Simulation summary

gaseous Os(OH)4⁻, quartet, anion of: tetrahydroxoosmium | ωB97X-D3(BJ) | zero-point energy 1.438 eV
a-HfO2 with a surface OH coverage of 6.7 per nm², reaction O-H* + Hf(NMe2)4 → O-Hf(NMe2)3* + HNMe2 (Hf(NMe2)4 = tetrakis(dimethylamido)hafnium) at a full inhibitor layer of 2,2,6,6-tetramethyl-3,5-heptanedione (enol) (bound by Hthd + OH* → C11H19O2* + H2O; 1.7 per nm²), supercell area of 1.19 nm² | rev-vdW-DF2//r²SCAN+rVV10 (remark: not checked against measurements; a surface atom is drawn up, over an unknown barrier; one patch of a glass that a learned potential made) | reaction energy (from the separated reactants to the adsorbed products) 0.69 eV | reaction energy (from the separated reactants to the separated products) 0.44 eV
hydroxylated monoclinic ZrO2(-111), with 2.3 terminal OH, 2.3 bridging OH and 2.3 H2O per nm², etch step *Zr + *OH + HBr(g) → *Zr-Br + H2O(g) (HBr turning OH into H2O), 1.33 nm² cell | HSE06-D3(BJ)//r²SCAN+rVV10 (remark: not checked against measurements; no saddle was found) | overall barrier (largest rise from any state to a later one, desorption included) 1.09 eV
clean TiN(100), bis(ethylbenzene)molybdenum adsorbed on a full inhibitor layer of butanal (bound by butanal → C4H7O* + ½ H2; 5.6 per nm²), supercell area of 1.78 nm² | transition-state theory on optB88-vdW//r²SCAN+rVV10 (remark: not checked against measurements; its electronic state is in doubt; with estimated vibrations) | Arrhenius activation energy of molecular desorption (250 °C) 0.82 eV | log10 of the rate constant of molecular desorption in s⁻¹ (150 °C) 8.6 | log10 of the rate constant of molecular desorption in s⁻¹ (250 °C) 10.5 | log10 of the rate constant of molecular desorption in s⁻¹ (350 °C) 11.8
surface reaction SiCl4(ads) → SiCl3(ads) + Cl(ads) on Ni/Si-terminated NiSi(111) with 2.6 Si adatoms per nm², A = 1.16 nm² | rev-vdW-DF2 (remark: this method missed its lab check on clean surfaces' barriers; it binds differently on the clean surface) | energy of the transition state less that on the clean surface, both relative to the gas 0.10 eV
a-In–Ga–Zn–O with cation ratio In:Ga:Zn = 1:3:2, O atom (bonded to 2 Ga and 1 Zn; 2.61 Å from the defect) at an O vacancy (charge 0; the missing O was bonded to 2 In and 1 Ga; nearest metals Ga at 1.6 Å, In at 1.7 Å, In at 2.2 Å, Zn at 2.7 Å and Ga at 2.7 Å) | LAK on r²SCAN geometries (remark: such values missed their lab check; a learned potential made the glass) | quadrupole coupling C_Q of ¹⁷O 4.08 MHz
(2×2)-O_hcp/Ru(0001) at θ_O = 0.25, S atom (in SH; bonded to H, and to 3 Ru of the surface) of the adsorbed product of the step H2S → SH* + H* (H2S dissociates at a bond to H), surface coverage 0.99 nm⁻² | PBEsol ΔSCF on r²SCAN+rVV10 geometries (remark: the product may have lower forms) | core-level S 2p3/2 binding energy (from the Fermi level, calibrated to one measured line) 162.58 eV
Cu3Au-type HfRh3 | HSE06 (remark: not checked against measurements) | Fermi surface area summed over both spins 37.9 Å⁻² | mean Fermi velocity 7.02 ×10⁵ m/s | density of states at the Fermi level 0.576 states/(eV atom)